Within r2SCAN, Mo4ReP5 (Amm2) is found to have a ρ of 8.40 g/cm³, an energy above the lowest-energy combination of other phases of 36 meV/atom, a cohesion energy of 5.29 eV per atom and a density of states at the Fermi level of 0.32 per eV per atom.
Within r²SCAN+rVV10, LaOBr (P4/nmm, no. 129) is found to have a ρ of 6.13 g/cm³, an energy above the lowest-energy combination of other phases of -184 meV/atom and a cohesion energy of 6.19 eV per atom. Experiment gives it a density of 6.11 g/cm³ (PbFCl type, X-ray density from lattice constants, X-ray diffraction).